Computed values

[r²SCAN] Hg3S6Se2Zn5 (P3m1) (remark: doubtful: the cell may not be fully relaxed): smallest first-neighbour distance of selenium = 2.435 Å, longest Se–X distance (X = first-shell neighbor) = 2.625 Å
[r2SCAN+D3(BJ)] BiSe2 (C2/m): smallest first-neighbour distance of selenium = 2.354 Å, longest Se–X distance (X = first-shell neighbor) = 2.956 Å
[HSE] AgGaSe3Zn (Cm): smallest first-neighbour distance of selenium = 2.363 Å, longest Se–X distance (X = first-shell neighbor) = 2.660 Å